Computed values

K₆AsBi [#187], ε_biax = +0.5% in the (101̄0) plane by SevenNet-l3i5 (machine-learned potential) -> elastic strain energy 0.117 meV atom⁻¹, mean in-plane normal stress in the tension-positive convention 0.087 GPa
HfN [#189], ε_biax = +3% in the (0001) plane by r2SCAN -> elastic strain energy 34.44 meV atom⁻¹, mean in-plane normal stress in the tension-positive convention 14.05 GPa
Sr₆Pt₂Au [#162], under biaxial strain of +2.4% in the (0001) plane, other dimensions fixed by MS-PBEl -> elastic strain energy 7.501 meV atom⁻¹, mean in-plane normal stress in the tension-positive convention 1.270 GPa
V2Pd3 [I4/mmm], -1.5% uniaxial strain along [110] by PET-MAD-S 1.6 (machine-learned potential) -> elastic strain energy 1.468 meV atom⁻¹, uniaxial stress (tension positive) -2.176 GPa
ZrTiIr₄Cu₂ [#123], ε_biax = -2% in the (100) plane by MACE-MPA-0 (machine-learned potential) -> elastic strain energy 14.30 meV atom⁻¹, mean in-plane normal stress in the tension-positive convention -8.124 GPa
CoNi₃ [#187], ε_biax = +0.5% in the (0001) plane by MEAM (force field) -> elastic strain energy 0.673 meV atom⁻¹, mean in-plane normal stress in the tension-positive convention 1.942 GPa
K₃BiAs₆Se₁₂ [#147], uniaxial ε_[11̄00] = +2%, ε_⊥ = 0 by PBEsol -> elastic strain energy 1.019 meV atom⁻¹, uniaxial stress (tension positive) 0.722 GPa
GaAlPSb [P3m1], +1.12% shear strain between [0001] and [11-20] by PBEsol -> elastic strain energy 0.263 meV atom⁻¹, τ_shear 0.302 GPa
Ru3Ga2B2 [Cmmm], +2.4% uniaxial strain along [001] by PET-OMAD-S (machine-learned potential) -> elastic strain energy 4.332 meV atom⁻¹, uniaxial stress (tension positive) 4.837 GPa
Ba2SrTi3O9 [Cm], +1.5% shear strain between [001] and [100] by r2SCAN -> elastic strain energy 1.043 meV atom⁻¹, τ_shear 1.749 GPa
ordered HgS₀.₄Te₀.₆ [#119], under +3.38% shear between [001] and [110] by SG4 -> elastic strain energy 1.613 meV atom⁻¹, τ_shear 0.496 GPa
C₁₃H₁₀N₄O₅ [#5], ε_biax = -3% in the (010) plane by r2SCAN+D3(BJ) -> elastic strain energy 2.361 meV atom⁻¹, mean in-plane normal stress in the tension-positive convention -1.461 GPa